DFT results

Crystal	System	Functional	Remark	Result
F/a-HfO2 at 6.7 F atoms nm⁻²	N atom (bonded to 2 C and Si, and to Hf of the surface; one of 2 alike) of intact adsorbed SiMe2(NMe2)2, at a coverage of 0.84/nm²	PBEsol ΔSCF on r²SCAN+rVV10 geometries	not checked against measurements; one small patch, and a learned potential made the glass; the surface is metastable, as it has a lower form	core-level N 1s binding-energy shift (relative to N bonded to 2 C and Si in gaseous SiMe2(NMe2)2) 1.51 eV
β-Si3N4	(Hf_Si–Vac_N) defect complex, charge +3, on the N site with 3 Si at 1.73 Å, atom: N with 2 Si at 1.72 to 1.73 Å and 1 Hf at 1.98 Å, 2.0 Å from the defect	r²SCAN ΔSCF	such values missed their lab check	core-level N 1s binding-energy shift (relative to the same site in the perfect crystal) 0.79 eV; core-level N 1s binding-energy shift (relative to the mean over N's sites in the perfect crystal) 0.89 eV; initial-state part of the N 1s shift (relative to the same site in the perfect crystal) 1.12 eV; final-state (screening) part of the N 1s shift (relative to the same site in the perfect crystal) -0.33 eV
α-cristobalite SiO2(101) with 4.9 single silanols per nm²	N atom (in a molecule with no bond to the surface; bonded to 2 C and Si; accepting an H bond from O) of intact adsorbed SiH3(NMe2), coverage 0.61 per nm²	HSE06 ΔSCF on r²SCAN+rVV10 geometries	not checked against measurements	core-level N 1s binding-energy shift (relative to N bonded to 2 C and Si in gaseous SiH3(NMe2)) 0.45 eV